First-principles data

When the reaction (CH3)2NNH2* → N(CH3)2* + NH2* on Mo(110) precovered with 1.8 CH2CHCHCH2 per nm² (1.12 nm² cell) is calculated with rev-vdW-DF2 (remark: the layer has a lower arrangement that the search missed), the N–N separation in the transition state of the bond undergoing scission is 1.80 Å, the transition-state imaginary-mode wavenumber with immobile slab atoms, sign dropped is 551 cm-1, the total net Bader charge of the adsorbed species in the TS geometry is -0.25 e and the change in forward activation energy on including zero-point energy is -0.10 eV.
We ran r2SCAN on r2SCAN+rVV10 geometries on a C atom (in C7H9Mn; bonded to 3 H and C) of the adsorbed product of the step O-H* + Mn(EtCp)2 → O-Mn(EtCp)* + EtCpH on α-cristobalite SiO2(101) with 4.9 single silanols per nm² (coverage 0.61 per nm²) (remark: the product may have lower forms) and found that its net Bader charge of the carbon atom in the ground state is 0.02 e, its q_Bader(C) with the core hole (hole charge included) is -1.10 e and its change in adsorbate Bader electron population from the ground state to the core-hole state (overestimates electron transfer) is 0.06.
We ran harmonic transition-state theory on optB88-vdW//rev-vdW-DF2 on the reaction C2* → 2 C* on Al/Ru-terminated RuAl(110) (remark: the same calculation in rev-vdW-DF2 missed its lab check on barriers) and found that its log₁₀ of the forward rate constant kf (s⁻¹) at 200 °C is 0.5, its log₁₀ of the forward rate constant kf (s⁻¹) at 300 °C is 2.7, its log₁₀ of the forward rate constant kf (s⁻¹) at 400 °C is 4.2 and its log10 of the site-normalized backward rate constant in s⁻¹ at unit coverages, 300 °C is -4.1.
We ran ωB97M-V/SMD//B3LYP-D4 on intermediate IM2 in the Si-Ge bond-breaking reaction of NH2O⁻(aq) with the SiGe model cluster Si(OH)3-GeH3 (3 further explicit waters, etchant at 1 mol/L, associative path; at this point: with the bond broken and a new group on the center) and found that its IAO partial charge of the central Si is 1.93 e and its leaving Ge atom charge (IAO) is -0.38 e.